{"compound": "O vacancy near the amorphous Al2O3/amorphous In3GaZn2O8 interface", "system": "d = 6.8 Å from interface 1 into a-In3GaZn2O8, first shell 1 Ga / 1 In / 2 Zn", "method": "DFT-HSE06", "remark": "one site in one model; one charge is only metastable; the glass itself may hold the carrier; includes a wider rearrangement of the stack; not converged with the cell's size; an unsure charge correction; a lower structure may be missing; this method missed its lab check; includes rebonding", "vertical CTL (+1 → +2) referenced to the VBM of a-In3GaZn2O8 [eV]": 0.83, "relaxation energy after the vertical transition from charge +1 to +2 [eV]": 1.69, "ΔQ (+2/+1) [amu^½ Å]": 13.6}